Simulation summary

When an In atom (with a share of the trapped electrons; neighbours O at 2.09, 2.10, 2.21, 2.32 and 2.49 Å; nearest metal In at 2.89 Å; 4.07 Å from the defect) at interstitial H (charge -1; as a hydroxyl; nearest metals Zn at 2.6 Å, In at 2.7 Å, In at 3.0 Å, In at 3.1 Å and In at 3.1 Å) in amorphous In-Ga-Zn oxide (In:Ga:Zn = 2:1:1) is calculated with HSE06 ΔSCF on r2SCAN geometries (remark: not checked against measurements; a learned potential made the glass; metals trap two of the electrons, and in HSE06 such forms are almost never as stable as charge +1; includes a lasting rearrangement of the glass; without the cell's charged background, about 0.2 eV higher per unit of positive charge), the In 3d core-level binding energy shift relative to the In average in the defect-free film is -0.55 eV. We ran r2SCAN on a Ga atom (bonded to 4 O; 3.44 Å from the defect) at interstitial H (charge -1; as H on metal; nearest metals Ga at 1.6 Å, Ga at 1.8 Å, Ga at 3.3 Å, Ga at 3.3 Å and Ga at 3.4 Å) in amorphous Ga2O3 (remark: not checked against measurements; a learned potential made the glass; usually not the lowest form at this charge; without the cell's charged background, about 0.2 eV higher per unit of positive charge; with the core hole its sign may differ) and found that its initial-state ΔBE(Ga 1s) vs. the Ga mean in the defect-free film is 0.08 eV and its initial-state Ga 1s core-level binding energy shift relative to the same atom in the defect-free structure is -0.04 eV. We ran collision-limit rate theory on ωB97M-V//ωB97X-D3(BJ) on the protonolysis reaction ScClF₂(g) + HF(g) → ScF₃(g) + HCl(g) (remark: this method missed its lab check on rates; no saddle was found, and the real rate may be far lower) and found that its log₁₀ of an upper limit to the reaction efficiency per collision at 400 °C in the high-pressure limit is -0.1. When thermal ALD of NiAl on Al-terminated NiAl(100) from NiCl2, then Al(CH3)3, then H2 (doses: 10 Pa for 2 s then 100 Pa for 10 s then 100 Pa for 10 s, with 5 s purges) is calculated with a mean-field microkinetic model on r2SCAN+rVV10//rev-vdW-DF2 (worse than guessing on published processes) (remark: this model missed its lab check; growth may be false or begin too cold, as the functionals may put it too far downhill; growth from the precursor alone may be false; saturation is unsure, as dense layers rebuild the surface; self-limited growth, with solid C favoured; the cycles swing, perhaps falsely, and their mean is taken), the net Al gain per ALD cycle at a substrate temperature of 200 °C is 1.1 atoms/nm² and the net Ni gain per ALD cycle at a substrate temperature of 200 °C is 1.1 atoms/nm².